Simulation summary

PBEsol run on InCaF6 (space group Fm-3m) finished: cell volume per atom = 20.0 Å3/atom
HSEsol run on Rb2HfCl2I4 (space group C2/m), -0.5% uniaxial strain along [100] finished: cell volume per atom = 37.0 Å3/atom
vdW-DF3-opt2 run on calcium thioaluminate (space group R-3m) (remark: without LO-TO splitting) finished: highest-frequency Γ mode without LO–TO splitting = 574 1/cm
r2SCAN run on ordered Nb0.5Ta0.5WMo2 (space group P4/mmm) finished: cell volume per atom = 16.2 Å3/atom
LDA run on Sc4As3S (space group Cmmm) finished: D(E) averaged from about 0.2 eV below to about 0.2 eV above EF = 0.235 states/eV per atom
PBEsol run on AlPtTi (space group P6_3/mmc), uniaxial strain ε = +2.4% along [11-20] finished: D(E) averaged from about 0.2 eV below to about 0.2 eV above EF = 0.666 states/eV per atom, strain-induced change in total energy = 5.863 meV/atom, σ (uniaxial, tension positive) = 5.156 GPa
r2SCAN run on Nb2Ta3VC6 (space group P3m1) finished: cell volume per atom = 10.8 Å3/atom
HSE06 run on PbRb2O3 (space group Cmc2_1) finished: calculated direct gap Eg,dir = 2.787 eV